Calculated properties

At the r²SCAN with hybrid band edges level, the GaN/a-Hf₂La₂O₇ interface (remark: a learned potential made the glass) shows a valence band discontinuity (barrier for holes from GaN into Hf₂La₂O₇) of 0.696 eV. At the r²SCAN+rVV10 with HSE06 band edges level, Pnma PbBr2(001) on F-43m GaAs(111)B shows a valence band discontinuity ΔEv (positive if higher in PbBr₂) of -2.02 eV and a conduction band discontinuity ΔEc (positive if higher in PbBr₂) of 0.188 eV. At the r²SCAN+rVV10 level, Pd (111) deposited on ZrO₂ (001) (baddeleyite type) (remark: this method failed a lab check: a work of adhesion's change between two substrates) shows a work of interfacial separation per unit area of 1.46 J m⁻², an adhesion energy Wad (capped at twice the metal's surface energy) of 1.46 J m⁻² and a Young contact angle θY of 103 °. According to r²SCAN+rVV10, trigonal PtSe₂ (0001) with a hexagonal Sc₅Si₃ (101̄1) overlayer, fit 2 has an interface separation energy of 1.62 J m⁻², a closest atomic contact across the interface of 2.49 Å and a ΔΦ (Sc₅Si₃ relative to PtSe₂) of -1.55 eV. According to r²SCAN+rVV10, 1L-MoTe₂ supported on graphite has a rigid work of separation of 0.319 J m⁻², an interfacial spacing of 3.68 Å, a contact work function of 4.30 eV and a vacuum-level shift ΔE_vac upon sheet adsorption of 0.284 eV. At the r²SCAN+rVV10 with HSE06 band edges level, orthorhombic perovskite YScO₃ (100) on an orthorhombic CaTiO₃ (001) substrate shows a valence band discontinuity ΔEv (positive if higher in YScO₃) of 0.140 eV and a conduction band discontinuity ΔEc (positive if higher in YScO₃) of 2.52 eV. At the r²SCAN+rVV10 with HSE06 band edges level, cubic CsCl (110) on a tetragonal PbTiO₃ (100) substrate shows a valence band discontinuity ΔEv (positive if higher in CsCl) of -1.56 eV and a conduction band discontinuity ΔEc (positive if higher in CsCl) of 2.17 eV. According to r²SCAN+rVV10, t-HfO₂ (101) with a cubic SrO (100) overlayer, fit 4 has an interface separation energy of 0.938 J m⁻², a closest atomic contact across the interface of 1.93 Å and an interface dipole Δ of -1.43 eV. At the r²SCAN+rVV10 level, tetragonal CdSiAs₂ (101) with a WC-type ZrTe (101̄0) overlayer shows a closest atomic contact across the interface of 2.68 Å and an interface dipole Δ of 0.334 eV. At the r²SCAN+rVV10 level, cubic SrTiO₃ (100) with a cubic Ir (100) overlayer (remark: this method failed a lab check: work of separation) shows an interface separation energy of 2.93 J m⁻². At the r²SCAN+rVV10 with HSE06 band edges level, orthorhombic YAlO₃ (001) on a rhombohedral GeTe (112̄0) substrate shows a valence band discontinuity ΔEv (positive if higher in YAlO₃) of -3.60 eV and a conduction band discontinuity ΔEc (positive if higher in YAlO₃) of 3.05 eV. At the r²SCAN+rVV10 with HSE06 band edges level, Pnma Sb2S3(100) on P4/nmm LaSF(001) shows a valence band discontinuity ΔEv (positive if higher in Sb₂S₃) of 0.778 eV and a conduction band discontinuity ΔEc (positive if higher in Sb₂S₃) of 0.210 eV. According to r²SCAN+rVV10 with HSE06 band edges, trigonal MgBr₂ (0001) on an orthorhombic InI (010) substrate, fit 2 has a valence band discontinuity ΔEv (positive if higher in MgBr₂) of -3.34 eV and a conduction band discontinuity ΔEc (positive if higher in MgBr₂) of 0.704 eV. According to DFT (r2SCAN), the (0001) surface of ZrTa₂GaC₂ (P6₃/mmc) has an E_surf of 2.53 J m⁻². According to r²SCAN+rVV10 with HSE06 band edges, B1 KF (100) contacted by cubic TbHg (100) (remark: this method failed a lab check: a barrier's change between two metals on one substrate; 4f levels left out) has a ΦBn of 0.354 eV and a ΦBp of 8.05 eV. According to r²SCAN+rVV10, tetragonal CaMoO₄ (112) with a face-centered cubic Au (111) overlayer has a closest atomic contact across the interface of 2.31 Å and an interface dipole Δ of 0.323 eV. At the r²SCAN+rVV10 level, monoclinic Ga₂O₃ (100) with a monoclinic MoO₂ (010) overlayer shows a closest atomic contact across the interface of 2.45 Å and an interface dipole Δ of -0.235 eV. According to r²SCAN+rVV10 with HSE06 band edges, rhombohedral LaAlO₃ (0001) contacted by hexagonal Zn (0001) (remark: this method failed a lab check: a barrier's change between two metals on one substrate) has a ΦBn of 0.902 eV and a ΦBp of 4.34 eV. At the r²SCAN with HSE06 band edges level, the a-ZrO₂/PtTa interface (remark: a learned potential made the glass; doubtful) shows a ΦBp of 3.74 eV. At the r²SCAN+rVV10 level, orthorhombic Ba₂PdF₆ (100) with a cubic NaCl (100) overlayer shows an interface separation energy of 0.636 J m⁻², a closest atomic contact across the interface of 2.16 Å and an interface dipole Δ of -0.245 eV. At the r²SCAN+rVV10 with HSE06 band edges level, 1L-MoSi₂N₄ supported on graphite (remark: this method failed a lab check: a barrier's change between two contacts, against spectra) shows a ΦBn of 0.953 eV and a ΦBp of 1.42 eV. According to r²SCAN+rVV10, orthorhombic MoO₃ (100) with a rhombohedral perovskite LaCuO₃ (011̄2) overlayer has a closest atomic contact across the interface of 2.53 Å and an interface dipole Δ of -3.15 eV. At the DFT (r2SCAN) level, Ti₆AgIn (Amm2) shows a largest atomic magnetic moment of 1.05 Bohr magnetons, a μ_0M_s of 0.00 T, an abs(P(EF)) of 0.00 % and an energy of the lowest non-ferromagnetic order relative to the ferromagnetic state of -6 meV per magnetic atom. According to r²SCAN+rVV10, cubic ZnS (110) with a cubic TbHg (110) overlayer has a closest atomic contact across the interface of 2.77 Å and an interface dipole Δ of -0.709 eV. According to DFT (r2SCAN), NaLaO2 (I41/amd) has a heat of formation of -2.89 eV/atom. At the r²SCAN+rVV10 level, hexagonal HfB₂ (112̄0) with a hexagonal Zr (101̄1) overlayer, fit 2 shows an interface separation energy of 5.37 J m⁻², a closest atomic contact across the interface of 2.52 Å and a ΔΦ (Zr relative to HfB₂) of -0.618 eV. According to r²SCAN+rVV10 with HSE06 band edges, cubic SrO (100) contacted by B2 PrCd (100) (remark: this method failed a lab check: a barrier's change between two metals on one substrate; 4f levels left out) has a ΦBn of 1.82 eV and a ΦBp of 2.96 eV. According to r²SCAN+rVV10, orthorhombic PtSi (011) with an orthorhombic PtGe (011) overlayer has an interface separation energy of 2.73 J m⁻², a closest atomic contact across the interface of 2.45 Å and a ΔΦ (PtGe relative to PtSi) of -0.103 eV. According to DFT (r2SCAN), MgPdP (F-43m) has a heat of formation of -0.56 eV/atom. According to r²SCAN+rVV10, Mo (110) deposited on orthorhombic perovskite-structured CaTiO₃ (100) (remark: this method failed a lab check: a work of adhesion's change between two substrates) has a work of interfacial separation per unit area of 2.03 J m⁻², an adhesion energy Wad (capped at twice the metal's surface energy) of 2.03 J m⁻² and a Young contact angle θY of 113 °. At the r²SCAN+rVV10 level, cubic Si (100) with a cubic HfO₂ (110) overlayer shows a closest atomic contact across the interface of 1.70 Å and an interface dipole Δ of -2.28 eV. According to DFT (r2SCAN), YHfZr₇Al₃ (Amm2) has a heat of formation of -0.26 eV/atom.